Computed values

Crystal  System  Functional  Remark  Isotropic hyperfine coupling constant A_iso of the 73Ge nucleus with the most spin density, charge state -1 [MHz]
N_Ge–H complex near the Ge(001)/GeO2 interface  in the germanium, 4.0 Å away from interface 1  HSE06 hybrid DFT  one site in one model; this method missed its lab check  -190.2